Computed values

rev-vdW-DF2 gives the reaction Rh(EtCp)(CO)2* → Rh(cyclo[C(CHCH3)CHCHCHCH])(CO)2* + H* on Rh(111) precovered with 10.2 H per nm² (1.57 nm² cell) a length of the breaking C-H bond in the transition state of 1.60 Å, an abs(ν_imag) at the TS, rigid slab of 870 cm^-1, a net charge on the adsorbate at the saddle point (Bader partitioning) of -0.07 e and a ΔE_ZPE‡ for the forward reaction of -0.19 eV.
rev-vdW-DF2 gives the reaction IrCp(CO)2* → Ir(cyclo[CCHCHCHCH])(CO)2* + H* on Ir(211) precovered with 7.7 CO per nm² (1.82 nm² cell) a length of the breaking C-H bond in the transition state of 1.61 Å, an abs(ν_imag) at the TS, rigid slab of 681 cm^-1, a net charge on the adsorbate at the saddle point (Bader partitioning) of -0.05 e and a ΔE_ZPE‡ for the forward reaction of -0.13 eV.